DFT results

Formula & Symmetry & Case & Method & Result \\
\hline
tetragonal As$_{2}$Fe$_{4}$Sc(100) & P4$_{2}$/mnm, no. 136 & 10.4 Å thick film & r²SCAN & magnetic moment 1.6 μB/atom \\
tetragonal Fe$_{2}$La$_{3}$N$_{3}$P$_{2}$(100) & I4/mmm, no. 139 & 5.6 Å thick film & HISS & largest spin moment on one atom 2.760 μB \\